formula & space group & system & theory & remark & result \\
\hline
GeSc2Se4 & - & ultrathin sheet, isotropic in-plane strain of +1.5% & DFT (LDA) & - & strain-induced change in total energy 3.511 meV per atom; average in-plane stress (tensile positive) 2.218 N/m \\
Ti2NbAl5 & Pmm2 & (100) plane strained biaxially by -1% & PET-OMat-S (machine-learned potential) & - & strain-induced change in total energy 1.833 meV per atom; mean in-plane stress σ∥ (positive = tensile) -1.864 GPa \\
rock-salt potassium fluoride & - & uniaxial strain ε = -1% along [001] & revPBE+D3(BJ) & - & strain-induced change in total energy 0.429 meV per atom; uniaxial stress σ (positive in tension) -0.754 GPa \\
Cu2O (cuprous oxide) & R-3m & uniaxial ε_[1-100] = +2.4%, ε⊥ = 0 & PET-OMAD-S (machine-learned potential) & doubtful: it relaxed to a cell whose proportions differ from the given one's by over 8% & strain-induced change in total energy 4.067 meV per atom; uniaxial stress σ (positive in tension) 2.510 GPa \\
La2Ti2O7 & Cmc21 & +1.2% shear strain between [010] and [100] & DFT (PBEsol) & - & strain-induced change in total energy 0.413 meV per atom; shear stress τ 0.875 GPa \\
NbAs (niobium arsenide) & I4_1md & (001) plane strained biaxially by -2% & PET-OMAD-S (machine-learned potential) & - & strain-induced change in total energy 11.27 meV per atom; mean in-plane stress σ∥ (positive = tensile) -5.259 GPa \\
SrHfO3 (strontium hafnate) & Imma & uniaxial ε_[100] = +1%, ε⊥ = 0 & PET-MAD-S 1.6 (machine-learned potential) & - & strain-induced change in total energy 1.236 meV per atom; uniaxial stress σ (positive in tension) 2.870 GPa \\
tetragonal hafnium oxide & - & (001) plane strained biaxially by -0.75% & SevenNet-0+D3(BJ) (machine-learned potential) & - & strain-induced change in total energy 2.134 meV per atom; mean in-plane stress σ∥ (positive = tensile) -4.145 GPa \\